{"formula": "Y₂IrNi(110) surface", "sg": "Amm2", "case": "8.4 Å film", "xc": "DFT (r2SCAN)", "electron work function [eV]": 3.49}
{"formula": "Ni₈SnAs₂(001) surface", "sg": "P1̄", "case": "18.0 Å film", "xc": "hybrid DFT (HSE06)", "electron work function [eV]": 4.92}